First-principles data

r²SCAN+rVV10 run on SnS (#14), no spin finished: E_form = -0.5 eV atom⁻¹; vs experiment: SnS (Pnma): formation enthalpy = -100 kJ/mol (298 K)
r²SCAN+rVV10 run on Y5SiTe4 (#87) finished: magnetic moment per atom = 0.0 μ_B/atom
DFT (PBEsol) run on NiPdGe (#194) finished: volume = 13 Å^3/atom
HSE06 hybrid DFT run on LaSb3Se6 (#11) finished: theoretical band gap Eg = 1.2 eV